First-principles data

LC-ωPBE-D3(BJ)/SMD//B3LYP-D4 gives aqueous Si–N cleavage of the Si(OH)3-NHSiH3 cluster model of SiN_x with water as the reactant and HF as the promoter (3 added explicit waters, c(etchant) = 1 mol/L, along the associative path) (remark: this method missed its lab check; the change with temperature is unreliable; ωB97M-V's Si-N barriers are far below those from measured etch rates) a log10 k (Eyring, per bond, k in s⁻¹, 80 °C, 1 M etchant) of 3.4. ωB97M-V/C-PCM//B3LYP-D4 gives HF2⁻-induced splitting of Si(CH2SiH3)(OH)2-NHSiH3 (SiCN model cluster) at its Si–N bond under aqueous conditions (3 added explicit waters, c(etchant) = 1 mol/L, along the associative path) (remark: this method missed its lab check; the change with temperature is unreliable; ωB97M-V's Si-N barriers are far below those from measured etch rates) a log10 k (Eyring, per bond, k in s⁻¹, 80 °C, 1 M etchant) of -0.2. r2SCAN-D4/SMD//B3LYP-D4 predicts that the Si-N cleavage reaction in silicon nitride wet etching by aqueous HF2⁻ (model cluster Si(NH2)3-N(SiH3)2) (3 added explicit waters, c(etchant) = 1 mol/L, along the associative path) (remark: this method missed its lab check; the change with temperature is unreliable; probably overstates the barrier, as another protonated group would leave first; ωB97M-V's Si-N barriers are far below those from measured etch rates) has a log10 k (Eyring, per bond, k in s⁻¹, 80 °C, 1 M etchant) of 1.5. ωB97M-V/C-PCM//B3LYP-D4 predicts that Si–O scission by HF2⁻(aq) in the Si(OH)3-OGe(OH)3 cluster representing the oxide of SiGe (3 added explicit waters, c(etchant) = 1 mol/L, along the associative path) (remark: this method missed its lab check; the change with temperature is unreliable) has a log10 k (Eyring, per bond, k in s⁻¹, 80 °C, 1 M etchant) of 4.6. LC-ωPBE-D3(BJ)/SMD//B3LYP-D4 predicts that F⁻ attack on a SiF3-OSi(OH)2F cluster representing SiO2 with Si–O bond rupture in aqueous medium (3 added explicit waters, c(etchant) = 1 mol/L, along the associative path) (remark: this method missed its lab check; the change with temperature is unreliable) has a log10 k (Eyring, per bond, k in s⁻¹, 80 °C, 1 M etchant) of 6.1. LC-ωPBE-D3(BJ)/SMD//B3LYP-D4 gives the aqueous cleavage of the Si-O bond of Si(OSiH3)2(OH)-OSiH3 (a cluster model of SiO2) by water (3 further explicit waters, in pure water, associative path) (remark: this method missed its lab check; the change with temperature is unreliable) a per-bond log10 TST rate (rate in s⁻¹) in water alone at T = 80 °C of -0.9 and a per-bond log10 TST rate (rate in s⁻¹) in water alone at T = 160 °C of -0.3. LC-ωPBE-D3(BJ)/SMD//B3LYP-D4 predicts that the aqueous cleavage of the Si-N bond of Si(NH2)2F-NHSiH3 (a cluster model of silicon nitride) by HF2⁻ (4 further explicit waters, etchant at 1 mol/L, associative path) (remark: this method missed its lab check; the change with temperature is unreliable; probably overstates the barrier, as another protonated group would leave first; another path, with a much lower barrier, may be taken instead; ωB97M-V's Si-N barriers are far below those from measured etch rates) has a log10 k (Eyring, per bond, k in s⁻¹, 80 °C, 1 M etchant) of 5.4. PBE0-D3(BJ)/SMD//B3LYP-D4 predicts that Si-O scission by HF (aqueous, HSQ cluster model SiH2(OH)-OSiH3) (3 added explicit waters, c(etchant) = 1 mol/L, along the associative path) (remark: this method missed its lab check; the change with temperature is unreliable) has a log10 k (Eyring, per bond, k in s⁻¹, 80 °C, 1 M etchant) of 4.8.